DFT results

wurtzite-phase AlN (0001) layer between two grounded Ti-terminated TiN (111) contacts, 8 cation planes thick, rock-salt TiN strained to fit the film, abrupt single-domain model, with 1/3 N added for each outermost cation at its top interface, polarized away from the top interface, at the interface that the polarization points toward / r2SCAN+rVV10 (remark: not checked against measurements; the film reconstructed here) / areal density of contacts from the film's Al to the electrode's Ti 36.0 per nm² / shortest length of contacts from the film's Al to the electrode's Ti 2.89 Å / mean length of contacts from the film's Al to the electrode's Ti 2.89 Å